Computed values

We ran r²SCAN on MoPt12In3 (space group P4/mmm) and found that its field gradient Vzz (Mo) is -0.62 ×10²¹ V/m², its field gradient's asymmetry (Mo) is 0.00, its quadrupole coupling size (Mo) is 0.329 MHz and its highest NQR line (Mo) is 0.099 MHz.